Simulation summary

La3Pt3Sb4 (I-43d); PET-MAD-S 1.6 (machine-learned potential); bulk modulus B0: 69 GPa